Calculated properties

formula & system & method & remark & result \\
\hline
alpha-cristobalite SiO2(101) with 4.9 surface NH2 sites/nm² & full inhibitor layer of butanethiol (bound by BuSH + NH2* → C4H9S* + NH3), 1.63 nm² supercell, coverage of 4.9 molecules/nm² & optB88-vdW//r2SCAN+rVV10 & r2SCAN+rVV10 missed its lab check on layers' densities and losses; the slab has a lower form; this layer may not form & average reaction energy per molecule -0.37 eV; energy change on re-adsorption of the most loosely bound inhibitor molecule -0.50 eV \\
the gas-phase reaction Pt(PMe3)4 → Pt(PMe3)3 + PMe3 & - & ωB97M(2)//PBE0-D3(BJ) & not checked against measurements & DH_298 (bond dissociation enthalpy) 113.9 kJ/mol \\
the gas-phase reaction SeF2 + H2O → SeF(OH) + HF & - & ωB97M(2)//PBE0-D3(BJ) & not checked against measurements & reaction enthalpy ΔHr at T = 298 K -17.8 kJ/mol \\
clean Ru(0001) vs. amorphous SiO2 with 4.1 OH/nm² & initial uptake of (2,4-dimethylpentadienyl)(ethylcyclopentadienyl)ruthenium after the inhibitor 3-hexyne (100 Pa; a layer with a one-molecule gap in each cell wherever it stays), precursor pressure of 10 Pa & transition-state theory on optB88-vdW//r2SCAN+rVV10 (no better than guessing on published processes) & r2SCAN+rVV10 missed its lab check on sticking probabilities; first steps on ideal surfaces, not a film's selectivity; one patch of a glass that a learned potential made; the limits are for a further step that takes 1 s or no time; the slab has a lower form; this approach missed its lab check on selectivity; uptake on Ru(0001) is rough; uptake on SiO2 is rough & lower bound on log10(r_uptake on Ru(0001) / r_uptake on SiO2) at 150 °C -13.0; upper bound of log_10(r_Ru(0001)/r_SiO2), r = uptake rate, at 150 °C -8.8 \\
monoclinic (P21/c) HfO2 with Al on 12.5% of the cation sites and compensating vacancies on 3.12% of the O sites & clamped to the polar phase's (111) plane at +2% biaxial strain, in its own lowest orientation, one quasi-random Hf28Al4O62 cell & r2SCAN+rVV10 & not checked against measurements; the monoclinic phase is strongly distorted & orientationally averaged static dielectric constant, clamped cell 22.7; static out-of-plane κ at fixed strain, long axis ≈55° and twofold axis ≈55° from the film normal, normal within its acute angle 18.2; one third of the trace of the optical dielectric tensor 4.32; lowest principal clamped static permittivity ε^S 16.0; middle principal static relative permittivity at fixed strain 21.6; greatest principal value of the static relative permittivity tensor at zero strain change 30.6 \\
bare W(110) surface & bis(cyclopentadienyl)dimethylhafnium adsorbed on a full inhibitor layer of trimethoxy(propyl)silane (bound by Si(nPr)(OMe)3 → SiC5H13O2* + CH2O* + ½ H2; 2.0 per nm²), less one molecule per cell,, simulation cell cross-section 1.48 nm² & optB88-vdW//r2SCAN+rVV10 & not checked against measurements; the reference layer relaxed to a lower form & energy of molecular adsorption, with negative values meaning bound -1.56 eV \\
amorphous InGaZnO4 of low density (5.24 g/cm³) & Ga atom (bonded to 4 O; 3.53 Å from the defect) at an O vacancy holding one H (charge -1; as H on metal; the missing O was bonded to 2 In and 2 Zn; nearest metals In at 1.5 Å, In at 2.1 Å, Zn at 2.5 Å, Zn at 2.6 Å and Ga at 3.9 Å) & HSE06 on r2SCAN geometries & such values missed their lab check; a learned potential made the glass; metals trap two of the electrons, and in HSE06 such forms are almost never as stable as charge +1 & NQCC C_Q for Ga-71 17.7 MHz \\
hydrolysis of the Si–N bond in the silicon nitride cluster model Si(OH)3-NHSi(OH)3 by water in aqueous solution & in neat water with 3 additional explicit waters, associative route & PBE0-D3(BJ)/SMD//B3LYP-D4 & this method missed its lab check; ωB97M-V's Si-N barriers are far below those from measured etch rates & largest free energy barrier at 25 °C measured from the reactants or any preceding minimum 63.9 kJ/mol; log10 of the Eyring rate constant per bond (s⁻¹) in pure water at 25 °C 1.6 \\
Pd single atom + V_S(top) + V_S(bottom), nearest pair, in free-standing 1T-SnS2 monolayer & - & RPBE on r2SCAN+rVV10 geometries & the same calculation in r2SCAN+rVV10 missed its lab check & depth of the deepest binding site below the free-atom energy (positive if bound) 3.32 eV; transition-state energy relative to the isolated atom, for passage through the sheet -1.93 eV; energy relative to an adatom on the pristine sheet at its deepest site -0.94 eV; energy change from an adatom on the pristine sheet to the transition state for crossing the sheet 0.45 eV \\
rutile MgF2 & Sb at the Mg position & DFT-HSE06 & - & most positive thermodynamically stable charge state 3 e; lowest stable charge state -3 e \\
CH2F2 on (2×1) Si0.5Ge0.5(100) with the dimer dangling bonds saturated by hydrogen, one H per dimer atom & associative (non-dissociative) adsorption at 0.82 nm⁻² & r2SCAN+rVV10 & one random arrangement of the alloy & net Bader charge of the adsorbate -0.03 e; vacuum energy level shift on adsorption -0.19 eV \\
reaction Rh(CH2CHCHCH2)(Cp)* + O* → Rh(cyclo[CCHCHCHCH])(CH2CHCHCH2)* + OH* on Rh(211) & - & RPBE//rev-vdW-DF2 & this method puts whole depositions too far uphill & reaction energy at infinite separation of the adsorbed species -1.16 eV \\
tetragonal (P42/nmc) Hf0.5Zr0.5O2 with Y on 6.25% of the cation sites, Ga on 6.25% of the cation sites and compensating vacancies on 3.12% of the O sites & stress-free, one quasi-random Hf14Zr14Y2Ga2O62 cell & r2SCAN+rVV10 & the tetragonal cell is distorted, and is tetragonal only on average & mass density 7.936 g/cm^3 \\
fluorinated monoclinic ZrO2(-111), with 18.0 F per nm² & - & PBEsol ΔSCF on r2SCAN+rVV10 geometries & its lab check passed, but had no case like this; the surface is metastable, as it has a lower form & BE(O 1s) relative to E_vac for interior atoms ~5 Å beneath the surface (single-line experimental calibration) 537.52 eV \\
bare Ru(0001) surface & reaction HfCp2Me2 → C12H15Hf* + H* (by C-H scission; HfCp2Me2 = bis(cyclopentadienyl)dimethylhafnium) at a full inhibitor layer of pyridine (bound by pyridine → pyridine*; 2.5 per nm²), less one molecule per cell,, simulation cell cross-section 1.57 nm² & optB88-vdW//r2SCAN+rVV10 & not checked against measurements & apparent activation energy relative to the separated reactants -0.88 eV; reaction barrier from the adsorbed state 0.41 eV; change in transition-state energy due to the inhibitor (inhibited − uninhibited, most favorable site on each) 0.09 eV; energy change of reaction from isolated reactants to adsorbed products -1.76 eV \\
pristine RuAl(110) & surface Ru atom (bonded to 6 Al and 4 Ru, and to Si and Cl of the adsorbate; 0.2 Å above the adsorbate-free surface's top heavy atom) beside reacted SiHCl3 (split into Cl2Si (on Ru), H (on Ru) and Cl (on Al and Ru)), adsorbed at an areal density of 1.00/nm² & PBEsol ΔSCF on r2SCAN+rVV10 geometries & its lab check passed, but had no case like this; its calibration, in a metal, may not carry over; other products may be lower & Ru 3d5/2 BE (vs. EF, one-point calibration to experiment) 278.97 eV \\